one Sr atom dissolved in the fluorosilicate dielectric (SiOF) with 7% F, mean over cells' lowest sites | HSE06 on r²SCAN geometries (remark: not checked against measurements; the glass is a bond-switching model) | (2+/0) level relative to the valence band maximum: 5.07 eV
S substituting for Mo in an isolated 2H-MoS2 monolayer biaxially compressed by 2% | r²SCAN+rVV10 (remark: such values missed their lab check) | (+/0) level relative to the valence band maximum: 0.08 eV | (+/0) level's depth below the conduction band minimum: 1.95 eV | CTL (+1/0) w.r.t. vacuum: -6.02 eV | (0/−) level relative to the valence band maximum: 1.34 eV | (0/−) level's depth below the conduction band minimum: 0.68 eV | CTL (0/-1) w.r.t. vacuum: -4.76 eV